Calculated properties

[PBEsol ΔSCF on r2SCAN+rVV10 geometries] bare Co(0001), Cl atom (in Cl4W; bonded to W, and to Co of the surface; one of 3 alike) of the adsorbed product of the step WCl5 → WCl4* + Cl*, coverage 1.19 per nm² (remark: not checked against measurements; the program warned about the relaxation's electronic state; the product may have lower forms): BE(Cl 2p3/2) + Φ(adsorbate-free surface) − BE(Cl 2p3/2, Cl bonded to H in HCl gas) = -3.53 eV
[r2SCAN ΔSCF on r2SCAN+rVV10 geometries] bare TiN(100), Cl atom (bonded to Ta, and to Ti of the surface; one of 4 alike) of intact adsorbed TaCl5, coverage 0.86 per nm² (remark: not checked against measurements): ΔE_B(Cl 2p3/2) + Φ(adsorbate-free surface), relative to the average over 5 Cl bonded to Ta in gaseous TaCl5 = -3.95 eV, initial-state part of the Cl 2p3/2 shift (relative to Cl bonded to Ta in gaseous TaCl5, a mean over 5 such atoms, after adding the adsorbate-free surface's work function) = -1.80 eV, final-state (screening) part of the Cl 2p3/2 shift (relative to Cl bonded to Ta in gaseous TaCl5, a mean over 5 such atoms, after adding the adsorbate-free surface's work function) = -2.15 eV
[HSE06 ΔSCF on r2SCAN+rVV10 geometries] ZnO(0001) (wurtzite, hydroxylated, 5.6 bridging OH/nm²), Cl atom (bonded to 2 Zn of the surface) of reacted Cl2 (split into Cl (on Zn) and Cl (on O and Zn)), θ = 0.92 nm⁻² (remark: not checked against measurements; the slab has an unscreened polarization field; other products may be lower): Cl 2p3/2 core-level shift with respect to Cl bound to another Cl in gaseous Cl2 = -6.51 eV
[PBEsol ΔSCF on r2SCAN+rVV10 geometries] monoclinic HfO2(-111) fluorinated to 18.3 F atoms/nm², Cl atom (bonded to Ti; one of 3 alike) of intact adsorbed TiCl4, θ = 0.76 nm⁻² (remark: not checked against measurements; the surface is metastable, as it has a lower form; partly dissociated, with a bond stretched by over 18%; a bond of the surface opens): E_B(Cl 2p3/2) − E_B(Cl 2p3/2, Cl bonded to Ti in TiCl4 gas) = -1.07 eV